We ran r²SCAN+rVV10 on monoclinic SrGa₄O₇(100) on top of cubic CaSe(100) and found that its work of separation W_sep is 1.21 J m⁻², its shortest film–substrate distance is 2.25 angstrom and its interfacial dipole is 1.54 eV. We ran r²SCAN+rVV10 on tetragonal SrS₂(100) on top of orthorhombic AlGaN₂(110) [wurtzite (10-10)] and found that its work of separation W_sep is 1.02 J m⁻², its shortest film–substrate distance is 1.76 angstrom and its interfacial dipole is -0.245 eV.